Simulation summary

compound & space group & case & theory & remark & E_vac − E_CBM [eV] & measured \\
\hline
antifluorite Na2Se & Fm-3m & (110) surface, 4.8 Å film & MS2 & - & 1.97 & - \\
ZrSiO₄ & - & film with its surfaces parallel to the (001) planes, thickness t ≈ 8 Å & DFT-PBE & - & 3.21 & - \\
In₂GaSbAs₂ & No. 156 & (112̄0) facet, 4.3 Å thick film & DFT-PBEsol & - & 3.73 & - \\
galena (PbS) & No. 225 & (001) facet, 18.0 Å thick film & DFT-PBE & - & 3.34 & PbS (Fm-3m): electron affinity 4.6 eV (300 K) \\
GeSnO₄ & No. 65 & (010) facet, 13.3 Å thick film & HSE06@PBE & - & 6.11 & - \\
c-Si & - & (001) facet, hydrogen-terminated film, 6.8 Å thick & DFT-PBE & - & 3.61 & - \\
CuPt-ordered InGaP2 & R3m & (11-20) surface, 7.9 Å film & DFT-PBEsol & - & 4.11 & - \\
ScInAl₂N₄ & No. 74 & (110) facet, 4.3 Å thick film & DFT-PBEsol & - & 3.14 & - \\
pseudobrookite-type MgTi₂O₅ & - & (001) facet, 5.1 Å thick film & DFT-PBE & - & 3.30 & - \\
Na4ZrCO6 & C2 & (100) surface, 14.0 Å film & DFT-PBEsol & - & 1.45 & - \\
InN & F-43m & (110) surface, 10.6 Å film & DFT (LDA) & - & 4.98 & InN (P63mc): electron affinity 5.8 eV (approximate) \\
CaMgSi & Pnma & (001) surface, 8.2 Å film & DFT-HSE06 & - & 2.26 & - \\
LiGaSSe & No. 31 & (100) facet, 3.9 Å thick film & DFT-PBE & - & 3.37 & - \\
2H-SnS2 & P-3m1 & sheet, 4 layers & PBEsol+D3(BJ) & - & 5.18 & SnS2 (P-3m1): electron affinity 4.2 eV \\
HfZrO₄ & No. 7 & (010) facet, 10.1 Å thick film & DFT (LDA) & - & 3.88 & - \\
Ga2SeS & P3m1 & sheet, 3 layers & DFT-r2SCAN & doubtful & 3.94 & - \\